First-principles data

1. dimerized Si(100) (2×1) with a monolayer of Cl, one on each dimer atom, surface Cl atom (bonded to Ti of the adsorbate; 0.8 Å below the adsorbate-free surface's top heavy atom) beside reacted Ti(OMe)4 (turned into C4H12ClO4Ti (with Cl from the slab, on Si)), coverage 0.85 per nm²: r2SCAN+rVV10 (remark: other products may be lower) surface–adsorbate Cl–Ti bond length 2.37 angstrom